Computed values

- LiO3Ta in Cmcm: PBEsol length of lattice vector a 6.589 Å, unit-cell parameter b 7.526 Å, cell parameter along the c axis 5.635 Å
- Al4As5In2P in Cm: r2SCAN length of lattice vector a 13.56 Å, unit-cell parameter b 4.080 Å, cell parameter along the c axis 11.57 Å